Computed values

PET-MAD-S 1.6 (machine-learned potential) gives AlGa2In3As3N3 [P3m1] a volume of 19 Å^3/atom.
r²SCAN predicts that the (010) surface plane of AlGaO3 [Cc] (11.2 Å film) has a γ_surf of 1.2 J/m².
GGA-PBEsol gives In substituting for Ge in GeSiO4 [Cmmm] (1 in 4) a substitutional energy of 3.4 eV.
GGA-PBEsol predicts that the (10-10) surface plane of hexagonal GaInO3 [P63/mmc] (5.8 Å film) has a valence band maximum below the vacuum level of 6.4 eV.
GGA-PBE gives Nb3S4 [P63/m] a length of lattice vector a of 9.647 Å and a unit cell dimension c of 3.384 Å. In the lab, it shows a = 9.583, c = 3.376 Å (hexagonal).
GGA-PBE predicts that a neutral indium-on-aluminum antisite (next to 2 As and 2 Sb) in Al2In3As2Sb3 [Imm2] (30-atom cell) has an average outward displacement of the defect's nearest neighbors of 0.145 Å and a maximum host-atom displacement of 0.152 Å.
DFT-LDA predicts that neutral hydrogen in an interstitial position in TiS2 [P-3m1] (27-atom cell) (remark: doubtful) has a density of states N(E) averaged over approximately EF ± 0.4 eV of 0.265 states/eV per atom.
GGA-PBE predicts that WTi [Cmmm] has a density of states N(E) averaged over approximately EF ± 0.2 eV of 1.337 states/eV per atom and an average electron speed at the Fermi level of 4.173 10⁵ m/s.